{"formula": "Ca2Cu3ZnSi4", "sg": "P-4m2", "xc": "DFT-r2SCAN", "mean Bader charge on calcium atoms [e]": 1.38, "mean Bader charge on copper atoms [e]": -0.45, "mean Bader charge on zinc atoms [e]": 0.03, "mean Bader charge on silicon atoms [e]": -0.36}
{"formula": "NiSbO2Cl", "sg": "P21/m", "xc": "r2SCAN+U+rVV10", "mean Bader charge on nickel atoms [e]": 1.30, "mean Bader charge on antimony atoms [e]": 1.94, "mean Bader charge on oxygen atoms [e]": -1.28, "mean Bader charge on chlorine atoms [e]": -0.67}
{"formula": "PO2", "sg": "P21/m", "xc": "r2SCAN+rVV10", "mean Bader charge on phosphorus atoms [e]": 3.09, "mean Bader charge on oxygen atoms [e]": -1.54}
{"formula": "Y4SbTeSe2", "sg": "P2/m", "xc": "r2SCAN+rVV10", "mean Bader charge on yttrium atoms [e]": 1.68, "mean Bader charge on antimony atoms [e]": -1.84, "mean Bader charge on tellurium atoms [e]": -1.48, "mean Bader charge on selenium atoms [e]": -1.70}
{"formula": "C6H10INO2", "sg": "P-1", "xc": "r2SCAN+rVV10", "mean Bader charge on carbon atoms [e]": 0.47, "mean Bader charge on hydrogen atoms [e]": 0.10, "mean Bader charge on oxygen atoms [e]": -1.20, "mean Bader charge on nitrogen atoms [e]": -1.31, "mean Bader charge on iodine atoms [e]": -0.05}
{"formula": "CsCr3S5", "sg": "C2/m", "xc": "DFT-r2SCAN", "mean Bader charge on cesium atoms [e]": 0.81, "mean Bader charge on chromium atoms [e]": 1.40, "mean Bader charge on sulfur atoms [e]": -1.00}
{"formula": "Ba2CaMg16", "sg": "R3m", "xc": "DFT-r2SCAN", "mean Bader charge on barium atoms [e]": 1.05, "mean Bader charge on calcium atoms [e]": 1.19, "mean Bader charge on magnesium atoms [e]": -0.21}
{"formula": "Ca2CuSb2", "sg": "Cmc21", "xc": "r2SCAN+rVV10", "mean Bader charge on calcium atoms [e]": 1.39, "mean Bader charge on copper atoms [e]": -0.16, "mean Bader charge on antimony atoms [e]": -1.31}
{"formula": "C15H17ClN2", "sg": "P-1", "xc": "r2SCAN+rVV10", "mean Bader charge on carbon atoms [e]": 0.14, "mean Bader charge on hydrogen atoms [e]": 0.04, "mean Bader charge on nitrogen atoms [e]": -1.25, "mean Bader charge on chlorine atoms [e]": -0.32}
{"formula": "MnPd7", "sg": "Cmmm", "xc": "DFT-r2SCAN", "mean Bader charge on manganese atoms [e]": 0.98, "mean Bader charge on palladium atoms [e]": -0.14}
{"formula": "Sr7SiN6", "sg": "Pbcn", "xc": "DFT-r2SCAN", "mean Bader charge on strontium atoms [e]": 1.38, "mean Bader charge on silicon atoms [e]": 3.02, "mean Bader charge on nitrogen atoms [e]": -2.12}
{"formula": "C18H32N8O2", "sg": "P-1", "xc": "r2SCAN+rVV10", "mean Bader charge on carbon atoms [e]": 0.27, "mean Bader charge on hydrogen atoms [e]": 0.09, "mean Bader charge on oxygen atoms [e]": -1.17, "mean Bader charge on nitrogen atoms [e]": -0.69}
{"formula": "NiPt2Zn4", "sg": "R-3m", "xc": "DFT-r2SCAN", "mean Bader charge on nickel atoms [e]": 0.07, "mean Bader charge on platinum atoms [e]": -1.07, "mean Bader charge on zinc atoms [e]": 0.52}
{"formula": "Ba2Ga2As2P", "sg": "C2/m", "xc": "r2SCAN+rVV10", "mean Bader charge on barium atoms [e]": 1.34, "mean Bader charge on gallium atoms [e]": 0.53, "mean Bader charge on arsenic atoms [e]": -1.14, "mean Bader charge on phosphorus atoms [e]": -1.46}
{"formula": "La6Ru2Zn", "sg": "C2/m", "xc": "DFT-r2SCAN", "mean Bader charge on lanthanum atoms [e]": 0.77, "mean Bader charge on ruthenium atoms [e]": -1.59, "mean Bader charge on zinc atoms [e]": -1.47}
{"formula": "FrAlTe2", "sg": "C2/c", "xc": "r2SCAN+rVV10", "mean Bader charge on francium atoms [e]": 0.80, "mean Bader charge on aluminum atoms [e]": 2.01, "mean Bader charge on tellurium atoms [e]": -1.41}
{"formula": "C22H34Al2N2", "sg": "P-1", "xc": "r2SCAN+rVV10", "mean Bader charge on nitrogen atoms [e]": -1.43, "mean Bader charge on hydrogen atoms [e]": 0.02, "mean Bader charge on aluminum atoms [e]": 2.39, "mean Bader charge on carbon atoms [e]": -0.12}
{"formula": "TlPbCeBr6", "sg": "P-31c", "xc": "r2SCAN+U", "mean Bader charge on thallium atoms [e]": 0.75, "mean Bader charge on lead atoms [e]": 1.22, "mean Bader charge on cerium atoms [e]": 1.99, "mean Bader charge on bromine atoms [e]": -0.66}
{"formula": "NiCu3", "sg": "R-3m", "xc": "DFT-r2SCAN", "mean Bader charge on nickel atoms [e]": -0.05, "mean Bader charge on copper atoms [e]": 0.02}
{"formula": "YAB (YAl3(BO3)4)", "sg": "R32", "xc": "DFT-r2SCAN", "mean Bader charge on yttrium atoms [e]": 2.32, "mean Bader charge on aluminum atoms [e]": 2.61, "mean Bader charge on boron atoms [e]": 2.43, "mean Bader charge on oxygen atoms [e]": -1.66}
{"formula": "Y3ScS6", "sg": "P21/m", "xc": "DFT-r2SCAN", "mean Bader charge on yttrium atoms [e]": 2.04, "mean Bader charge on scandium atoms [e]": 1.89, "mean Bader charge on sulfur atoms [e]": -1.33}
{"formula": "ZnPtAsO6", "sg": "P-31c", "xc": "DFT-r2SCAN", "mean Bader charge on zinc atoms [e]": 1.47, "mean Bader charge on platinum atoms [e]": 1.80, "mean Bader charge on arsenic atoms [e]": 2.83, "mean Bader charge on oxygen atoms [e]": -1.02}
{"formula": "CsBaInCl6", "sg": "P-31c", "xc": "r2SCAN+rVV10", "mean Bader charge on cesium atoms [e]": 0.89, "mean Bader charge on barium atoms [e]": 1.63, "mean Bader charge on indium atoms [e]": 1.76, "mean Bader charge on chlorine atoms [e]": -0.71}
{"formula": "Pb2VO(SeO3)3", "sg": "P21/c", "xc": "r2SCAN+U", "mean Bader charge on lead atoms [e]": 1.51, "mean Bader charge on vanadium atoms [e]": 2.17, "mean Bader charge on selenium atoms [e]": 2.07, "mean Bader charge on oxygen atoms [e]": -1.14}